First-principles data

rhombohedral InS2Tl in R-3m, temperature: 600, bands: hse06, carriers: electrons, doping: 19; strained cells' levels (r2SCAN, without spin-orbit coupling); electrons' deformation potential: 2.2 eV
Sc4MgHfOs4 in P4/mmm; Meep, on r2SCAN; wire grid's extinction ratio at 365 nm: 38.1 dB; wire grid's transmittance at 365 nm: 63 %